Calculated properties

Within r²SCAN+rVV10, Ga₂Mg₂SSe₄ [P3̄m1, No. 164] is found to have a Vzz at the Mg nucleus of 0.074 ×10²¹ V/m², an electric field gradient asymmetry η at the magnesium nucleus of 0.00, a Mg NQCC (absolute value) of 0.357 MHz, a highest pure quadrupole resonance frequency of magnesium of 0.107 MHz, a Vzz at the Ga nucleus of -6.21 ×10²¹ V/m² and an electric field gradient asymmetry η at the gallium nucleus of 0.00.
Y8GeAs3Te3 [R-3m] was studied in r²SCAN+rVV10, where its Vzz at the Ge nucleus equals 1.04 ×10²¹ V/m², its electric field gradient asymmetry η at the germanium nucleus equals 0.00, its Ge NQCC (absolute value) equals 4.92 MHz, its highest pure quadrupole resonance frequency of germanium equals 0.821 MHz, its Vzz at the As nucleus equals 1.75 ×10²¹ V/m² and its electric field gradient asymmetry η at the arsenic nucleus equals 0.38.